DFT results

Calculations on a coherent rutile TiO2/HfO2 multilayer with periodic (110) stacking (repeated bilayers of 3 and 1 cation planes, free of stress, Pm symmetry, axes follow the ideal rutile cell, labeled so that a ≤ b) with DFT-LDA (remark: not checked against measurements; the rutile cell can't hold a distortion that may lower it; the cell is polar, so this may be a frozen ferroelectric's response; its symmetry isn't settled; undoped rutile TiO2 comes out much too soft) yield an ionic polarisation using formal charges of 7.0 μC/cm². With r2SCAN meta-GGA, we obtain for a Zn atom (bonded to 4 O; 3.82 Å from the defect) at an O vacancy (charge 0; the missing O was bonded to 1 In, 2 Ga and 1 Zn; nearest metals In at 1.4 Å, Ga at 1.8 Å, Zn at 2.5 Å, Ga at 2.5 Å and Ga at 3.5 Å) in amorphous In-Ga-Zn oxide (In:Ga:Zn = 1:2:1) (remark: not checked against measurements; a learned potential made the glass; with the core hole its sign may differ) an initial-state Zn 1s core-level binding energy shift relative to the Zn average in the defect-free film of 0.26 eV and an initial-state Zn 1s core-level binding energy shift relative to the same atom in the defect-free structure of 0.10 eV.